DFT results

HSE run on cubic BN, Mg–vacancy defect pair (Mg_B–V_N), charge +1, spin 1/2, about C3v symmetry, nucleus: B with 4 N at 1.54 to 1.61 Å, 2.36 Å from the atom with the most spin, mean of 3 alike (remark: in a test radical the isotropic part was over 25% off the all-electron value) finished: a_iso(¹¹B) = 3.51 MHz, b(¹¹B) (A∥ = a + 2b) = 0.85 MHz
PBEsol on HSE06 geometries run on 4H-SiC, B–Mg defect pair (B_Si–Mg_Si), 4H polytype, charge -1, spin 1, on the quasi-cubic site of Si and the quasi-cubic site of Si, about C1 symmetry, nucleus: B with 4 C at 1.67 to 1.78 Å, part of the defect, 1.67 Å from the atom with the most spin (remark: the ground state is unsure) finished: a_iso(¹¹B) = -6.99 MHz, b(¹¹B) (A∥ = a + 2b) = 0.79 MHz, integrated spin magnetization in the atom's Voronoi volume = 0.011 electrons